Computed values

| Formula | Space group | Theory | Result |
|---|---|---|---|
| hexagonal rubidium zinc arsenide RbZnAs | P6_3/mmc | HSEsol | net magnetic moment μ 0.00 μB/atom |
| Rb2CuMnCl6 | P42/mnm | DFT-PBE | mass density 3.16 g/cm^3; cohesive energy 3.10 eV per atom |